Simulation summary

Ca2NbN3 (C2/c), -2% biaxial strain in the (010) plane by rSCAN → calculated minimum vertical band gap 2.685 eV
Mn₄Co₃Ni (P4/mmm, No. 123) by r2SCAN meta-GGA (remark: without LO-TO splitting) → maximum zone-center phonon frequency (no LO-TO splitting) 315 cm-1
TiVCr₂N₄ (Pmmm, No. 47) by DFT-LDA → magnetic moment per atom 0.50 Bohr magnetons per atom
RuRh₈ (I4/mmm, No. 139) by DFT (PBEsol) → electronic density of states near the Fermi level (within about 0.2 eV) 1.098 states/eV per atom